According to r2SCAN+rVV10 with HSE06 band edges, a bilayer with MoSeTe on top of ZrSe<sub>2</sub> (remark: unreliable, as it has next to no gap) has a conduction band offset of MoSeTe with respect to ZrSe<sub>2</sub> of 1.32 eV.
At the r2SCAN+rVV10 with HSE06 band edges level, a bilayer with ZrS<sub>2</sub> on top of MoSSe shows a conduction band offset of ZrS<sub>2</sub> with respect to MoSSe of -1.31 eV.
At the r2SCAN+rVV10 with HSE06 band edges level, Mg(OH)2 on SnSe shows a conduction band offset of Mg(OH)<sub>2</sub> with respect to SnSe of 2.08 eV.
At the r2SCAN+rVV10 with HSE06 band edges level, a bilayer with WSeS on top of MoTeSe shows a conduction band offset of WSeS with respect to MoTeSe of 0.167 eV.